First-principles data

| crystal | symmetry | theory | result |
|---|---|---|---|
| zircon-type LuVO4 | I41/amd | r2SCAN shifted to the HSE06 gap | n(0) 2.08; high-frequency dielectric constant ε_∞ 4.31; n at 589 nm 2.13; long-wavelength Δn 0.161; birefringence Δn at 589 nm 0.175; Abbe number (ν_d) 28 |
| TlBeScS3 | Cmcm | r2SCAN shifted to the HSE06 gap | n(0) 2.49; high-frequency dielectric constant ε_∞ 6.22; n at 589 nm 2.66; long-wavelength Δn 0.057; birefringence Δn at 589 nm 0.073; Abbe number (ν_d) 11 |
| TbDyCl3 | C2/m | r2SCAN+rVV10 shifted to the HSE06 gap | n(0) 2.70; high-frequency dielectric constant ε_∞ 7.27; n at 589 nm 2.92; long-wavelength Δn 0.185; birefringence Δn at 589 nm 1.947; energy at which direct absorption first reaches 1 per micrometre 1.38 eV |
| KTaVO₅ | C2/c | r2SCAN+U shifted to the HSE06 gap | n(0) 2.06; high-frequency dielectric constant ε_∞ 4.26; n at 589 nm 2.20; long-wavelength Δn 0.096; birefringence Δn at 589 nm 0.207; energy at which direct absorption first reaches 1 per micrometre 2.38 eV |
| La₂YAuTe₅ | Cmc2₁ | r2SCAN shifted to the HSE06 gap + SOC | n(0) 3.58; high-frequency dielectric constant ε_∞ 12.8; n at 589 nm 3.94; long-wavelength Δn 0.200; birefringence Δn at 589 nm 0.165; energy at which direct absorption first reaches 1 per micrometre 0.78 eV |
| CsRb₂TeF | P4/mmm | r2SCAN+rVV10 shifted to the HSE06 gap | n(0) 1.93; high-frequency dielectric constant ε_∞ 3.74; n at 589 nm 2.04; long-wavelength Δn 0.006; birefringence Δn at 589 nm 0.015; Abbe number (ν_d) 11 |
| SnV₂Cl₆ | C2/m | r2SCAN+U+rVV10 shifted to the HSE06 gap | n(0) 1.98; high-frequency dielectric constant ε_∞ 3.93; n at 589 nm 2.05; long-wavelength Δn 0.124; birefringence Δn at 589 nm 0.135; Abbe number (ν_d) 19 |
| K₃SbSe₃ | P2₁3 | r2SCAN+rVV10 shifted to the HSE06 gap | n(0) 2.15; high-frequency dielectric constant ε_∞ 4.64; n at 589 nm 2.32; Abbe number (ν_d) 8.1; energy at which direct absorption first reaches 1 per micrometre 3.15 eV; calculated onset–gap separation (E_onset − E_gap) 0.05 eV |
| SiBrCl | Cc | r2SCAN+rVV10 shifted to the HSE06 gap | n(0) 1.85; high-frequency dielectric constant ε_∞ 3.42; n at 589 nm 1.94; long-wavelength Δn 0.082; birefringence Δn at 589 nm 0.222; energy at which direct absorption first reaches 1 per micrometre 2.71 eV |
| FeSO4·2H2O | Pccn | r2SCAN+U shifted to the HSE06 gap | n(0) 1.62; high-frequency dielectric constant ε_∞ 2.62; n at 589 nm 1.63; long-wavelength Δn 0.021; birefringence Δn at 589 nm 0.022; Abbe number (ν_d) 63 |
| Rb₂Sm₂PaTe₆ | C2/m | r2SCAN+rVV10 shifted to the HSE06 gap | n(0) 2.32; high-frequency dielectric constant ε_∞ 5.40; n at 589 nm 2.52; long-wavelength Δn 0.195; birefringence Δn at 589 nm 0.313; energy at which direct absorption first reaches 1 per micrometre 2.21 eV |
| CsGaHP₃O₁₀ | P2/c | r2SCAN shifted to the HSE06 gap | n(0) 1.55; high-frequency dielectric constant ε_∞ 2.41; n at 589 nm 1.56; long-wavelength Δn 0.024; birefringence Δn at 589 nm 0.025; Abbe number (ν_d) 81 |
| Tl2SnCl4F2 | C2/m | r2SCAN+rVV10 shifted to the HSE06 gap | n(0) 1.89; high-frequency dielectric constant ε_∞ 3.58; n at 589 nm 1.93; long-wavelength Δn 0.029; birefringence Δn at 589 nm 0.030; Abbe number (ν_d) 30 |
| C₆H₁₃N₁₅O₅ | P1̄ | r2SCAN+rVV10 shifted to the HSE06 gap | n(0) 1.77; high-frequency dielectric constant ε_∞ 3.13; n at 589 nm 1.82; long-wavelength Δn 0.411; birefringence Δn at 589 nm 0.477; Abbe number (ν_d) 20 |
| Ba₂CaMg₃F₁₂ | R3̄m | r2SCAN shifted to the HSE06 gap | n(0) 1.47; high-frequency dielectric constant ε_∞ 2.15; n at 589 nm 1.47; long-wavelength Δn 0.006; birefringence Δn at 589 nm 0.006; Abbe number (ν_d) 96 |
| Mn2VO4 | P1 | r2SCAN+U shifted to the HSE06 gap | n(0) 2.55; high-frequency dielectric constant ε_∞ 6.53; n at 589 nm 2.06; long-wavelength Δn 0.234; birefringence Δn at 589 nm 0.207; energy at which direct absorption first reaches 1 per micrometre 1.27 eV |